Calculated properties

| crystal | space group | system | theory | remark | result |
|---|---|---|---|---|---|
| bromellite (BeO) | - | Ru substituting for Be | r²SCAN | - | distance from the Ru atom to its nearest neighbour, O (charge +3) 1.77 Å; displacement of the Ru atom from the lattice site (charge +3) 0.29 Å; distance from the Ru atom to its nearest neighbour, O (charge +2) 1.84 Å; displacement of the Ru atom from the lattice site (charge +2) 0.25 Å; distance from the Ru atom to its nearest neighbour, O (charge +1) 1.92 Å; displacement of the Ru atom from the lattice site (charge +1) 0.30 Å |
| Pb2ZrTiO6 | R3m | interstitial Ru | HSE06 | this charge state isn't settled | distance from the Ru atom to its nearest neighbour, O (charge 0) 2.12 Å |